Calculated properties

According to HSE06, Rb2ZnCuCl6 (P-3m1) has a magnetic moment per atom of 0.10 Bohr magnetons per atom.

At the r²SCAN level, GaNiLiF6 (P-31c) shows a magnetic moment per atom of 0.22 Bohr magnetons per atom.

According to LDA, Cs2LiOs2O6 (R-3) has a magnetic moment per atom of 0.03 Bohr magnetons per atom.

At the PBE+U level, Fe2O3 (R-3c) shows a magnetic moment per atom of 2.00 Bohr magnetons per atom. When Fe2O3 (γ (maghemite), cubic) is measured, the saturation moment per atom is 0.48 μB.

At the GGA-PBE level, TaVO4 (Cmc21) (same cell size and shape as ScTaO4) shows a magnetic moment per atom of 0.33 Bohr magnetons per atom.

At the GGA-PBE level, CrFeGe (P63/mmc) shows a magnetic moment per atom of 1.34 Bohr magnetons per atom.

At the GGA-PBE level, a 2D sheet of YGdBr6 (-1% in-plane biaxial strain) shows a magnetic moment per atom of 0.88 Bohr magnetons per atom.

At the r2SCAN+rVV10 level, ZrCoLu2O6 (Fm-3m) shows a magnetic moment per atom of 0.30 Bohr magnetons per atom.